Simulation summary

[r2SCAN+rVV10] C10H10N5O6V (space group P-1): volume = 10.2 Å³/atom
[DFT-r2SCAN] SrMn2O6 (space group P-31m): mean Mn spin moment together with the spin it induces in its surroundings = 1.99 Bohr magnetons
[r2SCAN+rVV10] scandium telluride (ScTe5) (space group Cm): calculated band gap with SOC = 0.00 eV
[DFT-r2SCAN] silver iron fluoride (Ag4FeF8) (space group C2/m): mean Fe spin moment together with the spin it induces in its surroundings = 3.99 Bohr magnetons
[DFT-r2SCAN] Hg1 O1 Se1 Sr1 (space group P63mc): average Sr Bader charge = 1.59 e, average Hg Bader charge = 0.50 e, average O Bader charge = -1.31 e, average Se Bader charge = -0.78 e
[DFT-r2SCAN] strontium magnesium iridium oxide (SrMgIrO6) (space group P312): mean Bader basin volume V_Bader of Sr = 17.7 Å3, mean Bader basin volume V_Bader of Mg = 4.5 Å3, mean Bader basin volume V_Bader of Ir = 9.6 Å3, mean Bader basin volume V_Bader of O = 15.4 Å3
[r2SCAN+rVV10] BeCN2 (space group Cm): elastic modulus c46 = -67.0 GPa
[DFT-r2SCAN] thulium indium sulfide (Tm3InS6) (space group Pnnm): electron mass parallel to the c-axis = 0.31 m_e, electron effective mass along the a axis = 0.60 m_e, electron effective mass along the b axis = 1.6 m_e
[r2SCAN+rVV10] N1 Sb1 Sr2 Zn1 (space group P21/m): hole mass along the b-axis = 0.095 m_e, effective mass of holes at 5° to the c-axis = 0.88 m_e, valence-band hole effective mass at an angle of 5° to the reciprocal axis a* = 1.5 m_e
[DFT-r2SCAN] LiBaPuO5 (space group C2/c): calculated energy band gap = 1.80 eV
[DFT-r2SCAN] intermetallic YMg2Au2 (space group P21/m): maximum ρλ over the transport axes = 22.7 ×10⁻¹⁶ Ω m²
[DFT-r2SCAN] H4 N2 Yb1 (space group I41/amd): maximum ρλ over the transport axes = 87.0 ×10⁻¹⁶ Ω m², transport spin polarization = 60 %
[r2SCAN+rVV10] C12H11N3OS (space group P-1): energy separation between the two highest valence bands = 0.21 eV
[DFT-r2SCAN] lanthanum nickel platinum nitride (La2NiPtN) (space group P4/mmm): DOS at the Fermi level (SOC included) = 0.65 per eV per atom, atomization energy per atom with SOC = 5.45 eV atom⁻¹
[r2SCAN shifted to the HSE06 gap] half-Heusler ZrIrAs: long-wavelength refractive index = 3.90, ε∞ = 15.2, n(589 nm) = 4.43, direct absorption onset at α = 1 μm⁻¹ = 1.11 eV, calculated absorption onset energy minus bandgap = 0.05 eV, direct absorption onset at α = 10 μm⁻¹ = 2.31 eV
[DFT-r2SCAN] intermetallic MgNbIrZn (space group F-43m): distance to the convex hull = 67 meV/atom, crystal binding energy relative to isolated atoms = 4.57 eV atom⁻¹, density ρ = 10.17 g/cm3, formation energy with SOC = -0.377 eV atom⁻¹